r2SCAN molecular dynamics predicts that a recoiling As atom in AlAs in F-43m (bonded to 4 Al, 144-atom cell at 0 K, kicked along [0.75 0.4 1], 54° from pointing at a bonded neighbour, on a line that passes 1.4 Å from the As atom 3.8 Å ahead, one trajectory after a recoil of 17.2 eV) has a PKA displacement at t = 674.3 fs of 5.10 Å. r2SCAN molecular dynamics gives the O primary knock-on atom (PKA) in InGaZnO4 (layered, Ga/Zn-ordered, axes b < a < c, PKA bonded to 1 Ga and 3 In, 182-atom supercell, 0 K, recoil ~3° off [001], 56° from the closest bond direction, impact parameter 1.7 Å to the O atom 4.5 Å ahead, single trajectory, recoil energy 15.7 eV) (remark: may be off, as a trajectory didn't conserve energy well) a PKA displacement at t = 311.51 fs of 5.54 Å and a PKA displacement at t = 469 fs of 5.49 Å. r2SCAN molecular dynamics predicts that the Te primary knock-on atom (PKA) in Sb2Te3 (tetradymite structure, 3-fold coordinated by Sb, 140-atom supercell at 0 K, r2SCAN+rVV10 lattice constants, recoil ~3° from [0001] and 53° from a bond direction, impact parameter 2.3 Å with the Te atom 3.8 Å ahead, single trajectory at 11.9 eV recoil energy) has a PKA displacement at t = 79.61 fs of 2.66 Å, a PKA displacement at t = 116.38 fs of 3.27 Å, a PKA displacement at t = 176.38 fs of 3.35 Å, a PKA displacement at t = 266.38 fs of 2.80 Å, a PKA displacement at t = 393.88 fs of 1.40 Å and a PKA displacement at t = 591.6 fs of 0.95 Å. r2SCAN molecular dynamics gives the Ga primary knock-on atom (PKA) in GaSb in F-43m (11.9 eV PKA bonded to 4 Sb, 144-atom supercell, 0 K, recoil along [1 1 0.17], 28° from the direction to a bonded neighbor, impact parameter 0.5 Å relative to the Ga atom 4.3 Å ahead, single trajectory) a PKA displacement at t = 657.29 fs of 5.49 Å. r2SCAN molecular dynamics gives the W primary knock-on atom (PKA) in WS2 (2H polytype (6 S neighbours), 150-atom box at 0 K on the r2SCAN+rVV10 lattice, knock-on aimed ~3° off one bond, into its partner, 3° from head-on at a bonded neighbour, 130° from the c axis, clearing the S atom 2.4 Å ahead by 0.1 Å, single 27.1 eV knock-on run) a PKA displacement at t = 9.47 fs of 0.49 Å, a PKA displacement at t = 14.15 fs of 0.71 Å, a PKA displacement at t = 18.99 fs of 0.91 Å, a PKA displacement at t = 28.65 fs of 1.23 Å, a PKA displacement at t = 42.26 fs of 1.65 Å and a PKA displacement at t = 63.83 fs of 2.31 Å.